According to r²SCAN, Nb9W intermetallic (space group P21/m) has a formation energy of -0.01 eV per atom.

At the r²SCAN level, ScCo4Al3 intermetallic (space group P4/mmm) shows a states at the Fermi level per eV per atom of its element (Sc 3d) of 0.18, a states at the Fermi level per eV per atom of its element (Co 3d) of 0.20 and a states at the Fermi level per eV per atom of its element (Al 3p) of 0.091.

According to r²SCAN, C11H8Br2N4 (space group Cc) has a r2SCAN gap without the coupling of 2.02 eV.

At the r²SCAN level, TiCr2B2 (titanium chromium boride) (space group I4/mmm) shows a nearest neighbours (B–B) of 1.71 Å, a nearest neighbours (Cr–B) of 2.21 Å and a nearest neighbours (Ti–B) of 2.45 Å.

According to r²SCAN+U shifted to the HSE06 gap, Ca2MnO6Sb (space group P-1) has a refractive index at 589 nm (at 43° from a) of 2.05, a refractive index at 589 nm (at 47° from a) of 2.13 and a refractive index at 589 nm (at 45° from c) of 2.14.

At the r²SCAN level, ScZrSn intermetallic (space group P4/nmm) shows a field gradient Vzz (Sc) of -2.56 ×10²¹ V/m², a field gradient's asymmetry (Sc) of 0.00, a quadrupole coupling size (Sc) of 13.6 MHz, a highest NQR line (Sc) of 2.92 MHz, a field gradient Vzz (Zr) of -0.82 ×10²¹ V/m² and a field gradient's asymmetry (Zr) of 0.00.

At the r²SCAN level, NdHg (space group Pm-3m) shows a site moments without 4f moments (Nd) of 0.22 μB and a site moments without 4f moments (Hg) of 0.03 μB.

According to r²SCAN+rVV10, Tl4Sc3NpSe8 (thallium scandium neptunium selenide) (space group R-3m) has an electron mass (in the ab plane) of 0.76 m_e and an electron mass (along c) of 2.5 m_e.

According to r²SCAN, YSc2Cu (space group Cmcm) (remark: metallic, and in good metals electrons carry most of the heat) has a bulk over shear modulus of 2.13, a longitudinal sound speed of 4.80 km/s, a transverse sound speed of 2.58 km/s, a mean sound speed of 2.88 km/s, a Debye temperature of 301 K and a minimum lattice thermal conductivity of 0.68 W/(m K).

According to r²SCAN+rVV10, C16H14CaN2O4 (space group C2/c) has a quadrupole coupling size (N) of 4.44 MHz and a highest NQR line (N) of 3.56 MHz.

According to HSE, PbCdMnF6 (lead cadmium manganese fluoride) (space group P-31c) has a computed least direct gap of 4.25 eV and a computed band gap with spin-orbit coupling of 3.75 eV.

At the r²SCAN shifted to the HSE06 gap level, CClGdN2 (space group P21/m) shows a refractive index at 589 nm (at 19° from c) of 1.93, a refractive index at 589 nm (along b) of 1.94 and a refractive index at 589 nm (at 10° from a) of 2.38.

At the r²SCAN+rVV10 level, C3H7BaN3O3S3 (space group P21/c) shows a mean Bader charge (Ba) of 1.65 e, a mean Bader charge (C) of 0.82 e, a mean Bader charge (O) of -1.25 e, a mean Bader charge (N) of -1.29 e, a mean Bader charge (H) of 0.58 e and a mean Bader charge (S) of -0.18 e.

At the r²SCAN level, InSn2S3 (space group Immm) shows an electrons per atom (filled shells, In 5s) of 1.4, a band centre from the Fermi level (filled shells, In 5s) of -4.32 eV, an electrons per atom (filled shells, In 5p) of 1.3, an electrons per atom (filled shells, Sn 5s) of 1.9, a band centre from the Fermi level (filled shells, Sn 5s) of -6.11 eV and an electrons per atom (filled shells, Sn 5p) of 1.6.

According to r²SCAN+U, BFeNa3O7P (space group P21/m) has a field gradient Vzz (Fe) of 4.49 ×10²¹ V/m², a field gradient's asymmetry (Fe) of 0.95, a field gradient Vzz (B) of 2.60 ×10²¹ V/m², a field gradient's asymmetry (B) of 0.34, a quadrupole coupling size (B) of 2.55 MHz and a highest NQR line (B) of 1.30 MHz.

At the r²SCAN level, NbCoAl2 (space group P4/mmm) shows a formation energy of -0.46 eV per atom.

According to r²SCAN+U, MgMn3TiO8 (magnesium manganese titanium oxide) (space group Cm) has a hole mass (along b) of 3.4 m_e and a hole mass (at 27° from [101]) of 8.9 m_e.

At the r²SCAN level, Mg3Ir4Al (space group P4/mmm) shows a reflectance (450 nm) of 49 %, a reflectance (550 nm) of 49 %, a reflectance (633 nm) of 55 % and a reflectance (650 nm) of 56 %.

At the r²SCAN level, Sr8MgPt2 (space group C2/m) shows a plasma frequency of 2.07 eV, a rms Fermi velocity of 2.69 ×10⁵ m/s, a resistivity times mean free path of 34.1 ×10⁻¹⁶ Ω m², a lowest plasma frequency of 1.97 eV, a highest plasma frequency of 2.24 eV and a resistivity times mean free path along best axis of 30.1 ×10⁻¹⁶ Ω m².

At the r²SCAN level, Y6Zn2In intermetallic (space group Immm) shows an electrons per atom (filled shells, Y 4d) of 2.1, a band centre from the Fermi level (filled shells, Y 4d) of -1.19 eV, an electrons per atom (filled shells, Zn 3d) of 9.9, a band centre from the Fermi level (filled shells, Zn 3d) of -7.15 eV, an electrons per atom (filled shells, In 5s) of 1.2 and a band centre from the Fermi level (filled shells, In 5s) of -5.66 eV.

At the r²SCAN level, Sc5ZrIn6 (space group Immm) shows an elastic constant (C44) of 65.1 GPa, an elastic constant (C55) of 36.9 GPa and an elastic constant (C66) of 65.0 GPa.

According to r²SCAN, Hf2ZrIrAg2Al3 (space group Amm2) has a mean Bader charge (Hf) of 1.59 e, a mean Bader charge (Zr) of 1.57 e, a mean Bader charge (Ir) of -4.21 e, a mean Bader charge (Ag) of -2.41 e and a mean Bader charge (Al) of 1.42 e.

According to r²SCAN, CaNi2P2 (calcium nickel phosphide) (space group P4/nmm) has a plasma frequency of 4.17 eV, a rms Fermi velocity of 3.87 ×10⁵ m/s, a resistivity times mean free path of 12.4 ×10⁻¹⁶ Ω m², a lowest plasma frequency of 3.22 eV, a highest plasma frequency of 4.58 eV and a resistivity times mean free path along best axis of 10.4 ×10⁻¹⁶ Ω m².

At the r²SCAN level, La4Pt3Cu intermetallic (space group Pm) shows a bulk modulus of 78 GPa.